DFT results

When rhombohedral Al5Ga2P6As (R3m, #160) is calculated with HSE06, the average volume per atom is 20.8 Å^3/atom.
We ran LDA on InAl2P2As (Imm2) and found that its average volume per atom is 22.3 Å^3/atom.
When Mn2CoPb (F-43m) is calculated with PET-OMat-S (machine-learned potential), the average volume per atom is 15.1 Å^3/atom.
When monoclinic Ba3In2Bi4 (C2/m, #12) (+1.5% strain applied along the [001] axis) is calculated with PET-OMAD-S (machine-learned potential), the average volume per atom is 37.6 Å^3/atom.